First-principles data

| compound | symmetry | system | method | result |
|---|---|---|---|---|
| Al2 In1 N4 Sc1 | P2/m, monoclinic | +2.4% uniaxial deformation along [001] | DFT-PBEsol | energy relative to the unstrained cell 6.695 meV/atom; uniaxial stress, positive in tension 8.803 GPa |
| tetragonal thallium indium diselenide | I4/mcm, tetragonal | - | optB88-vdW | lowest optical phonon at the zone centre (negative if imaginary) 15.08 cm⁻¹ |
| Ag1 Cl6 Cr1 Cs2 | P-3m1, trigonal | ε = +2% along [11-20], all other strain components zero | DFT-PBE | magnetic moment 0.30 μB/atom |
| Al1 As2 B2 P1 | P3m1, trigonal | - | DFT-r2SCAN | density 3.987 g/cm³; mean distance to the nearest neighbour 2.082 Å; lattice constant a 3.534 Å; lattice constant c 8.836 Å; mean distance from the Al site to its 4 nearest neighbours 2.313 Å |